First-principles data

formula; symmetry; system; method; remark; result
LaRh2P2; P4/nmm, no. 129; neutral La monovacancy, 40-atom supercell; HSE06; -; density of states within about 0.4 eV of the Fermi level 0.408 states/eV per atom
ordered In0.8Ga0.2Te (010) surface; Immm, no. 71; film thickness 12.3 Å; HSE06; doubtful: it includes the strain energy of another functional's geometry; surface energy 0.14 J/m²
Zr4Co7Ge3Si3; R3m, no. 160; neutral antisite Co on the Zr sublattice (13-fold site), 34-atom supercell; r²SCAN; -; "density of states within about 0.4 eV of the Fermi level 0.376 states/eV per atom; spin polarisation near the Fermi level -8.97 %; net spin moment of the cell 2.914 μB; largest spin moment on one atom 1.799 μB"
GaBNP; -; neutral antisite Ga on the B sublattice in a sheet, 32-atom supercell; PBEsol+D3; doubtful; electron affinity 4.08 eV
CoSn; Pm-3m, no. 221; -; OFR2; -; magnetic moment 0.41 μB per atom
NbVMo2; Fm-3m; (110) surface, 6.6 Å film; r²SCAN; -; "mean distance to the nearest neighbour 2.670 Å; distance between the film's outermost nuclei 4.455 Å; shortest distance between two atoms 2.625 Å"
LaNb2Al4; I4/mmm; -; r2SCAN+SOC; -; density of states within about 0.4 eV of the Fermi level 0.678 states/eV per atom
CdHg2Te3; Cc, no. 9; -; r²SCAN; -; "lattice constant a 8.044 Å; lattice constant b 13.93 Å; lattice constant c 8.048 Å; density 7.006 g/cm³; mean distance to the nearest neighbour 2.841 Å; β of the conventional cell 109.5 °"